Calculated properties

Formula & Case & Functional & Remark & Trap energy ET − EV for the -1/-2 transition, with respect to the Si0.5Ge0.5 valence band [eV] \\
\hline
O_i near the SiO2/Si0.5Ge0.5(001) interface, Si0.5Ge0.5 strained to Si & 0.8 Å into the Si0.5Ge0.5 from interface 2, bonded to 2 Si at charge 0, bonded to 2 Si at charge -2 & DFT-r2SCAN & one site in one model; one charge is only metastable; the defect moves or rebonds away from this site; its depth differs with its charge; the same calculation in HSE06 missed its lab check & 0.50 \\